Simulation summary

monoclinic AgKO$_2$ (C2/c), (001)-plane biaxial strain: +0.5%
functional: r²SCAN+D4
lowest optical phonon at the zone centre (negative if imaginary): 99.46 cm⁻¹
mean electronic relative permittivity: 3.784
long-wavelength refractive index (mean over directions): 1.945

Cs2SrF4 (I4/mmm), -0.5% biaxial strain in the (001) plane
functional: r2SCAN
lowest optical phonon at the zone centre (negative if imaginary): 39.14 cm⁻¹
mean electronic relative permittivity: 2.166
long-wavelength refractive index (mean over directions): 1.472
birefringence (extraordinary less ordinary index): 0.013

monoclinic ClPo (C2/m), (001)-plane biaxial strain: +0.75%
functional: LDA
remark: doubtful: it relaxed to a cell whose proportions differ from the given one's by over 8%
lowest optical phonon at the zone centre (negative if imaginary): 35.31 cm⁻¹

rhombohedral AuSbSn$_2$ (R-3m), ε$_{biax}$ = +3% in the (0001) plane, all other strains zero
functional: PET-OMAD-S (machine-learned potential)
lowest optical phonon at the zone centre (negative if imaginary): 54.46 cm⁻¹